First-principles data

When NbMo$_2$S$_4$ [C2/m] is calculated with PET-OMat-S (machine-learned potential), the volume per atom is 16.8 Å^3/atom.